Simulation summary

We ran DFT (r2SCAN) on CuGa (C2/m, #12) and found that its occupation n_3d per Cu atom is 9.7, its occupied Cu 3d band center relative to the Fermi level is -3.69 eV, its occupation n_4s per Ga atom is 1.2, its occupied Ga 4s band center relative to the Fermi level is -6.83 eV, its occupation n_4p per Ga atom is 2.4 and its occupied Ga 4p band center relative to the Fermi level is -4.21 eV.
We ran DFT (r2SCAN) on Ca2Pt2Sn3 (C2/m, #12) and found that its hyperbolic bandwidth is 0.00 eV and its mean interband ε″ (800–2500 nm) is 35.
When RbBeScSe3 (P2_1/m, #11) is calculated with r2SCAN+rVV10, the b-axis electron effective mass is 0.35 mₑ, the electron effective mass m_e* along the a direction is 1.6 mₑ and the effective mass of electrons along the ab-plane normal is 5.7 mₑ.
We ran r2SCAN+rVV10 on CdIrBr6 (C2/m, #12) and found that its formation energy from the elements is -0.49 eV/atom.